First-principles data

| compound | symmetry | system | method | remark | result |
|---|---|---|---|---|---|
| Mn2FeGe(110) surface | F-43m, #216 | 4.0-Å-thick slab | HSE06 | - | DOS near E_F (about ±0.2 eV) 0.366 states/eV per atom; DOS spin polarization near E_F -29.15 %; maximum spin magnetic moment on a single atom 4.264 μ_B |
| TaMoO4(100) surface | Cmmm, #65 | 3.5-Å-thick slab | PBEsol | - | DOS near E_F (about ±0.2 eV) 0.718 states/eV per atom |
| CaPdAgZn | R3m | (11-20) surface, 4.4 Å film | PBEsol | - | DOS near E_F (about ±0.2 eV) 0.383 states/eV per atom |
| LaPd4Sn2(100) surface | P42/mnm, #136 | 8.0-Å-thick slab | WC | - | DOS near E_F (about ±0.2 eV) 0.515 states/eV per atom |
| WCrB2 | I41md, #109 | - | r²SCAN | - | DOS near E_F (about ±0.2 eV) 0.413 states/eV per atom |
| AuAg6Zn2 | - | (110) film, about 11 Å thick (on the ordered crystal's own axes), with Cu for the outermost Ag | r²SCAN | - | DOS near E_F (about ±0.2 eV) 0.255 states/eV per atom |
| Hf2TlC(10-10) surface | P63/mmc, #194 | 11.5-Å-thick slab | r²SCAN | - | DOS near E_F (about ±0.2 eV) 0.469 states/eV per atom |
| ZrIrGa2(001) surface | Cmcm, #63 | 12.8-Å-thick slab | r2SCAN+rVV10 | doubtful | DOS near E_F (about ±0.2 eV) 0.269 states/eV per atom |
| TaNi2Ga | Fm-3m | - | PBEsol | - | DOS near E_F (about ±0.2 eV) 0.548 states/eV per atom; mean magnitude of the group velocity on the Fermi surface 3.641 10⁵ m/s |
| Ba5AgZn4(110) surface | P4/mmm, #123 | 11.3-Å-thick slab | PBEsol | - | DOS near E_F (about ±0.2 eV) 0.977 states/eV per atom |
| TiPd3Zn2(101) surface | P4/mmm, #123 | 11.0-Å-thick slab | HSE06 | - | DOS near E_F (about ±0.2 eV) 0.316 states/eV per atom; DOS spin polarization near E_F 22.93 %; maximum spin magnetic moment on a single atom 1.036 μ_B |
| Au2SbF8 | C2/m, #12 | freestanding sheet, 2-layer | LDA | - | DOS near E_F (about ±0.2 eV) 0.066 states/eV per atom |